Crystal	Symmetry	Theory	Remark	Alloy formation enthalpy from the P42/mnm parent compounds NbS₂ and TaS₂ [meV per atom]
TaNb3S8	Immm	MS1	doubtful: it includes the strain energy of another functional's geometry	-2.633
tetragonal tantalum niobium sulfide (TaNbS₄)	I4₁md, #109	PET-OMAD-S (machine-learned potential)	doubtful: the cell and its end members may not have kept one structure	-3.510